DFT results

formula, symmetry, system, functional, remark, result
hexagonal GaN, -, "lithium-on-gallium substitution adjacent to an iron-on-gallium substitution, charge -1, spin 3, about Cs symmetry, nucleus: Ga with 4 N at 1.93 to 1.95 Å, 3.19 Å from the atom with the most spin, mean of 2 alike", PBEsol on HSE06 geometries, a state with opposed spins is lower; not HSE06's ground state; not a gapped ground state in this method, ⁶⁹Ga nuclear quadrupole coupling eQV_zz/h 11.4 MHz; spin density integrated over the atom's Voronoi cell 0.011 electrons
β-Ga2O3, C2/m, "Li on Ga's site, charge +1, spin 3/2, on the Ga site with 4 O at a mean 1.84 Å, about Cs symmetry, nucleus: Ga with 6 O at 1.93 to 2.06 Å, 2.03 Å from the atom with the most spin, mean of 2 alike", PBEsol on HSE06 geometries, the ground state is unsure, ⁶⁹Ga nuclear quadrupole coupling eQV_zz/h 11.3 MHz; spin density integrated over the atom's Voronoi cell -0.007 electrons
indium gallium zinc oxide (InGaZnO₄), P2/m, "fluorine in an interstitial position adjacent to a lithium-on-zinc substitution, Ga and Zn ordered in rows, charge -1, spin 1/2, about C1 symmetry, nucleus: Ga with 1 F at 1.87 Å and 5 O at 1.90 to 2.14 Å, 2.14 Å from the atom with the most spin", HSE, -, ⁶⁹Ga nuclear quadrupole coupling eQV_zz/h -25.7 MHz; asymmetry parameter of the electric-field-gradient (EFG) tensor 0.76; spin density integrated over the atom's Voronoi cell -0.004 electrons; s-orbital spin population in the atom's PAW sphere -0.002 electrons; p-projected spin magnetization within the atom's PAW sphere -0.003 electrons; d-projected spin magnetization within the atom's PAW sphere 0.001 electrons
α-Al2O3, R-3c, "Ga on Al's site next to Zn on Al's site, charge +1, spin 1, about C1 symmetry, nucleus: Ga with 6 O at 1.88 to 2.08 Å, part of the defect, 4.92 Å from the atom with the most spin", DD-PBE0 on HSE06 geometries, "HSE06, which gave the structure, may spread the hole too far", ⁶⁹Ga nuclear quadrupole coupling eQV_zz/h 14.3 MHz; spin density integrated over the atom's Voronoi cell -0.001 electrons